Calculated properties

compound, space group, system, functional, remark, result
hexagonal La2O3, -, Cu atom occupying a La lattice site, r²SCAN, -, "nearest-neighbour distance d_NN of Cu (neighbour: O), charge +4 1.84 Å; Δr(Cu) from the lattice site, q = +4 0.99 Å; nearest-neighbour distance d_NN of Cu (neighbour: O), charge +3 1.84 Å; Δr(Cu) from the lattice site, q = +3 1.03 Å; nearest-neighbour distance d_NN of Cu (neighbour: O), charge +2 1.85 Å; Δr(Cu) from the lattice site, q = +2 1.02 Å"
HfZrO4, Cmmm, Cu atom occupying a Hf lattice site, r²SCAN, this charge state isn't settled, "nearest-neighbour distance d_NN of Cu (neighbour: O), charge +2 1.86 Å; Δr(Cu) from the lattice site, q = +2 0.23 Å"